α-cristobalite SiO2(101) with 4.9 Q³ silanols/nm², Si atom (in ClH2Si; bonded to 2 H and Cl, and to O of the surface) of the adsorbed product of the step O-SiMe3* + SiH2Cl2 → O-SiH2Cl* + SiMe3Cl (earlier: SiMe3(NMe2) binds at O-H and loses NMe2 as HNMe2), coverage = 0.61/nm2 by PBEsol ΔSCF on r²SCAN+rVV10 geometries (remark: its lab check passed, but had no case like this; the product may have lower forms) -> core-level Si 2p3/2 binding energy (from the vacuum level of the adsorbate-free surface, calibrated to one measured line) 108.14 eV, core-level Si 2p3/2 binding-energy shift (relative to the substrate's own line) -0.26 eV
rhombohedral GaInZnO4 (space group R3m, no. 160), Ir(In) defect by HSE06 (remark: spin-orbit coupling matters here, and is left out; less sure for a partly filled d or f shell; the host's gap may be too narrow) -> transition level above valence band (+2/+1) 0.84 eV, transition level below conduction band (+2/+1) 2.20 eV, transition level above valence band (+1/0) 1.92 eV, transition level below conduction band (+1/0) 1.11 eV
MeOH adsorbed on bare monoclinic HfO2(001), intact molecule, surface coverage 0.95 nm^-2 by ωB97M-V//r²SCAN+rVV10 (remark: the surface is metastable, as it has a lower form; at best metastable, as a reacted form is lower in r2SCAN+rVV10) -> adsorption energy (negative if bound) -1.79 eV
RuCp(CO) adsorbed on Ru(0001) by rev-vdW-DF2 -> shortest bond from adsorbate Ru to surface Ru 2.48 Å, shortest bond from adsorbate C to surface Ru 2.11 Å, shortest bond from adsorbate O to surface Ru 2.21 Å, longest Ru-C bond length within the adsorbate 2.27 Å, longest C-C bond length within the adsorbate 1.44 Å, C-O bond length within the adsorbate 1.25 Å
Si(111) with a full layer of H, one on each top Si atom, etch step (*Si)Si(OH)3 + HF(g) → *SiH + SiF(OH)3(g) (HF breaking the last Si-Si back bond; once the site has reacted with 2 H2O), periodic surface cell, 1.15 nm² in area by transition-state theory on r²SCAN+rVV10 (remark: this method missed its lab check on barriers) -> log10 of the rate of crossing the barrier in s⁻¹ (from the gas at 1 Torr, per free site, 25 °C) -14.2, log10 of the rate of crossing the barrier in s⁻¹ (from the gas at 1 Torr, per free site, 250 °C) -7.1, log10 of the rate of crossing the barrier in s⁻¹ (from the gas at 1 Torr, per free site, 600 °C) -3.3, log10 of the rate constant of crossing the barrier in s⁻¹ (from the adsorbed state, 25 °C) -12.6, log10 of the rate constant of crossing the barrier in s⁻¹ (from the adsorbed state, 250 °C) -1.9, log10 of the rate constant of crossing the barrier in s⁻¹ (from the adsorbed state, 600 °C) 3.7
beta-Si3N4, V(N)-V(Si) complex, N site surrounded by 3 Si atoms averaging 1.73 Å away, m_tot(q = +1) = 2 μB, m_tot(q = 0) = 1 μB by DD-r²SCAN (remark: such values missed their lab check) -> emission width at 0 K (electron capture at charge +1) 0.60 eV
interstitial C solute at an asymmetric Σ23 40.5° grain boundary in bcc Mo with (5 -14 3)/(-5 -13 6) boundary planes, 82 sites prescreened with a machine-learned potential, this one at rank 25 from the most stable, 0.66 solute atoms per square nanometre by PBEsol + Landauer transport (remark: the same calculation in r2SCAN missed its lab check on pure metals' clean boundaries) -> specific resistance added to the clean boundary's 0.063 fΩ m², specific resistance 0.954 fΩ m², mean electron reflection probability (incident from the (5 -14 3) grain) 54.8 %, mean electron reflection probability (incident from the (-5 -13 6) grain) 54.3 %, Landauer conductance per area 0.5714 ×10¹⁵ S/m²
zinc-blende GaAs, N(As)-H(i) complex, charge +1, C3v symmetry, local vibrational mode: the 2nd highest of 4, a bend or wag of H across its bond to N, 2-fold degenerate by RPBE at r²SCAN's lattice -> harmonic wavenumber (64-site cell, one k-point) 867 cm-1